Calculated properties

At the transition-state theory on rev-vdW-DF2//r2SCAN+rVV10 (no better than guessing on published processes) level, the initial uptake of (cyclopentadienyl)indium after the inhibitor (dimethylamino)trimethylsilane (100 Pa; a full layer wherever it stays) on bare TiN(100) versus amorphous SiO2 with 4.1 OH per nm² (precursor at 10 Pa) (remark: this method missed its lab check on sticking probabilities; first steps on ideal surfaces, not a film's selectivity; one patch of a glass that a learned potential made; the limits are for a further step that takes 1 s or no time; the reference surface relaxed to a lower form; the slab has a lower form; this approach missed its lab check on selectivity; uptake on SiO2 may be too high; uptake on TiN(100) may be too low) shows a lower end of the estimated range of log10 of the TiN(100) versus SiO₂ uptake-rate ratio at 150 °C of 11.9, a lower end of the estimated range of log10 of the TiN(100) versus SiO₂ uptake-rate ratio at 250 °C of 7.1, an upper limit of the base-10 logarithm of the uptake rate on TiN(100) relative to SiO₂ at 150 °C of 15.2 and an upper limit of the base-10 logarithm of the uptake rate on TiN(100) relative to SiO₂ at 250 °C of 12.2.